DFT results

Q: What does ωB97X-D3(BJ) give for the bimolecular gas-phase insertion step SiCl2 + VCl4 → V(SiCl3)Cl3?
A: The reacting V-Cl bond length in reactant 1 is 2.12 Å, the Mayer bond index for the V-Cl bond that reacts in the first reactant is 1.20 and the Hirshfeld stockholder charge of the first reactant's vanadium atom is 0.34 e.